- amorphous oxide of In and Ga in the atomic ratio 3:1, O atom (bonded to 3 In at 2.04 to 2.12 Å), quenched, defect-free, sample ID 3: r2SCAN with semicore states (remark: such values missed their lab check; a learned potential made the glass) C_Q(¹⁷O) 4.20 MHz